First-principles data

r²SCAN+rVV10 gives cubic LiTiCoSn (F-43m) a hole mass in the heaviest direction of 1.43 mₑ, a holes' distance to the next band at their edge of 0.00 eV, an electrons' least distance to the next band, among the states near their edge of 0.29 eV, a holes' least distance to the next band, among the states near their edge of 0.00 eV and a complexity factor of the electrons of 3.5.
DFT-r2SCAN predicts that rhombohedral Mg5Sb2Te2 (R-3m) has a hole mass in the heaviest direction of 0.85 mₑ, a holes' distance to the next band at their edge of 0.04 eV, an electrons' least distance to the next band, among the states near their edge of 0.70 eV, a holes' least distance to the next band, among the states near their edge of 0.00 eV and a complexity factor of the electrons in r2SCAN of 5.2.
DFT-r2SCAN predicts that trigonal YZnSnH (P3m1) has a hole mass in the heaviest direction of 0.24 mₑ, a density-of-states mass of the holes of 0.33 mₑ, a holes' distance to the next band at their edge of 0.00 eV, a holes' least distance to the next band, among the states near their edge of 0.00 eV, a contrast between the electrons' and the holes' directions of 10.3 and a mean mass of the heavier carrier of 0.26 mₑ.
DFT-r2SCAN gives rock-salt MnO a hole mass in the heaviest direction of 1.43 mₑ, a holes' distance to the next band at their edge of 0.00 eV, an electrons' least distance to the next band, among the states near their edge of 1.62 eV, a holes' least distance to the next band, among the states near their edge of 0.00 eV, a distance from the electrons' edge to the other spin's of 0.00 eV and a distance from the holes' edge to the other spin's of 0.00 eV.
As measured, ZnSiP2 (I-42d) has a hole mass of 0.4 m_e (300 K, Hall effect). r²SCAN+rVV10 gives chalcopyrite ZnSiP2 (I-42d) a hole mass in the heaviest direction of 0.48 mₑ, a holes' distance to the next band at their edge of 0.13 eV, an electrons' least distance to the next band, among the states near their edge of 0.29 eV and a holes' least distance to the next band, among the states near their edge of 0.06 eV.
r²SCAN+rVV10 gives trigonal Pb3SnSe3I2 (P3m1) a hole mass in the heaviest direction of 0.57 mₑ, a holes' distance to the next band at their edge of 0.72 eV, an electrons' least distance to the next band, among the states near their edge of 0.69 eV, a holes' least distance to the next band, among the states near their edge of 0.51 eV and a mean hole mass within the layers of 0.19 mₑ.
DFT-PBE predicts that hexagonal NaGeP (P63mc) has a hole mass in the heaviest direction of 2.38 mₑ, a density-of-states mass of the holes of 3.50 mₑ, a holes' distance to the next band at their edge of 1.64 eV, a holes' least distance to the next band, among the states near their edge of 0.51 eV and a complexity factor of the holes of 20.3.
r²SCAN+rVV10 gives monoclinic NbS2Cl2 (C2/m) a hole mass in the heaviest direction of 11.18 mₑ, a holes' distance to the next band at their edge of 1.14 eV, an electrons' least distance to the next band, among the states near their edge of 0.44 eV, a holes' least distance to the next band, among the states near their edge of 0.89 eV and a mean electron mass within the layers of 1.79 mₑ.
r²SCAN+rVV10 predicts that TlBiS2 (P63/mmc) has a hole mass in the heaviest direction of 0.33 mₑ, a holes' distance to the next band at their edge of 0.82 eV, an electrons' least distance to the next band, among the states near their edge of 1.07 eV, a holes' least distance to the next band, among the states near their edge of 0.62 eV and a greatest mass of either carrier in any direction of 0.33 mₑ.
DFT-r2SCAN gives LaPSe (P21/m) a hole mass in the heaviest direction of 5.09 mₑ, a holes' distance to the next band at their edge of 0.85 eV, an electrons' least distance to the next band, among the states near their edge of 0.58 eV, a holes' least distance to the next band, among the states near their edge of 0.50 eV and a mean mass of the heavier carrier of 2.84 mₑ.
DFT-r2SCAN predicts that orthorhombic FeP4 (C2221) has a hole mass in the heaviest direction of 1.226 mₑ, a holes' distance to the next band at their edge of 0.61 eV and a complexity factor of the electrons of 2.4.
DFT-r2SCAN predicts that NaZnP (Pnma) has a hole mass in the heaviest direction of 0.98 mₑ, a holes' distance to the next band at their edge of 0.04 eV, an electrons' least distance to the next band, among the states near their edge of 0.00 eV, a holes' least distance to the next band, among the states near their edge of 0.01 eV and a mean mass of the heavier carrier in r2SCAN of 0.79 mₑ.
a calculation of effective masses (r²SCAN on HSE06+D3's structure, without spin-orbit coupling) gives hexagonal MoSeS (P-6m2) a hole mass in the heaviest direction of 0.99 mₑ, a holes' distance to the next band at their edge of 1.08 eV, an electrons' least distance to the next band, among the states near their edge of 0.87 eV and a holes' least distance to the next band, among the states near their edge of 0.47 eV.
r²SCAN+rVV10 gives NbS3-I (P-1) a hole mass in the heaviest direction of 8.56 mₑ, a holes' distance to the next band at their edge of 0.62 eV, an electrons' least distance to the next band, among the states near their edge of 0.03 eV, a holes' least distance to the next band, among the states near their edge of 0.18 eV and a mean electron mass within the layers of 0.46 mₑ.
r²SCAN+rVV10 gives tetragonal Ca4Bi2O (I4/mmm) a hole mass in the heaviest direction of 0.61 mₑ, a holes' distance to the next band at their edge of 0.00 eV, an electrons' least distance to the next band, among the states near their edge of 0.38 eV, a holes' least distance to the next band, among the states near their edge of 0.00 eV and a mean mass of the heavier carrier of 0.37 mₑ.
DFT-r2SCAN gives Tl2ZrSnS4 (C2/c) a hole mass in the heaviest direction of 3.65 mₑ, a holes' distance to the next band at their edge of 0.21 eV, an electrons' least distance to the next band, among the states near their edge of 0.49 eV, a holes' least distance to the next band, among the states near their edge of 0.02 eV and a mean mass of the heavier carrier of 0.85 mₑ.
r²SCAN+rVV10 predicts that hexagonal HgW2S4 (P-6m2) has a hole mass in the heaviest direction of 0.95 mₑ, a holes' distance to the next band at their edge of 0.28 eV, an electrons' least distance to the next band, among the states near their edge of 0.13 eV and a least vertical distance from the holes' band to the next, near its edge of 0.16 eV.
r²SCAN+rVV10 predicts that InTeI (Pmn21) has a hole mass in the heaviest direction of 3.61 mₑ, a holes' distance to the next band at their edge of 0.08 eV, an electrons' least distance to the next band, among the states near their edge of 0.39 eV, a holes' least distance to the next band, among the states near their edge of 0.00 eV and a mean electron mass within the layers of 0.25 mₑ.
r²SCAN+rVV10 predicts that rhombohedral Al4C3 (R-3m) has a hole mass in the heaviest direction of 6.31 mₑ, a holes' distance to the next band at their edge of 0.00 eV, an electrons' least distance to the next band, among the states near their edge of 1.10 eV, a holes' least distance to the next band, among the states near their edge of 0.00 eV and a limited density-of-states mass of the electrons of 0.97 mₑ.
DFT-r2SCAN gives triclinic Ag3HgAsO4 (P1) a hole mass in the heaviest direction of 4.19 mₑ, a holes' distance to the next band at their edge of 0.71 eV, an electrons' least distance to the next band, among the states near their edge of 3.09 eV, a holes' least distance to the next band, among the states near their edge of 0.59 eV, a distance from the electrons' edge to the other spin's of 0.00 eV and a distance from the holes' edge to the other spin's of 0.00 eV.
DFT-r2SCAN gives orthorhombic ZnSiN2 a hole mass in the heaviest direction of 4.42 mₑ, a holes' distance to the next band at their edge of 0.00 eV, an electrons' least distance to the next band, among the states near their edge of 2.01 eV, a holes' least distance to the next band, among the states near their edge of 0.00 eV, a distance from the electrons' edge to the other spin's of 0.00 eV and a distance from the holes' edge to the other spin's of 0.00 eV.
r²SCAN+rVV10 predicts that PtSnS (P213) has a hole mass in the heaviest direction of 0.38 mₑ, a holes' distance to the next band at their edge of 0.63 eV, an electrons' least distance to the next band, among the states near their edge of 0.07 eV, a holes' least distance to the next band, among the states near their edge of 0.26 eV and a greatest mass of either carrier in any direction of 1.62 mₑ.
DFT-r2SCAN gives orthorhombic BaGaSbO (Pmc21) a hole mass in the heaviest direction of 15.61 mₑ, a holes' distance to the next band at their edge of 0.26 eV, an electrons' least distance to the next band, among the states near their edge of 0.01 eV, a holes' least distance to the next band, among the states near their edge of 0.18 eV, a distance from the electrons' edge to the other spin's of 0.00 eV and a distance from the holes' edge to the other spin's of 0.00 eV.
r²SCAN+D4 predicts that HfZrSe2S4 (Pm) (remark: or more) has a hole mass in the heaviest direction of 50 mₑ.